DFT results

- FeTiSb (F-43m, cubic): vdW-DF-cx largest atomic moment 1.05 μB, magnetisation 0.22 T, size of the spin polarisation at Fermi level 78 %, lead of parallel spins over the best other order 30 meV per magnetic atom
- TlTeI$_3$ (P1, triclinic): a photodiode's simulation (drift-diffusion, with HSE06's gap and AMSET on r2SCAN's bands) photodiode bandwidth 0.06 GHz, bandwidth-efficiency product 0.06 GHz, saturation current density 4.8 A/cm², quantum efficiency at 355 nm 100 %